First-principles data

HISS predicts that interstitial O complexed with a substitutional W impurity at the In site in InGaZnO4 (space group P2/m) (cations ordered, In site, first shell of 6 O with mean distance 2.19 Å, m_tot = 1 μB at q = +2 and 0 μB at q = +1, metastable (not lowest-energy) state at q = +2) (remark: one charge is never the lowest (negative U); this method missed its lab check) has a (2+/+) charge transition level above the VBM of 1.03 eV and a (2+/+) charge transition level below the CBM of 3.02 eV.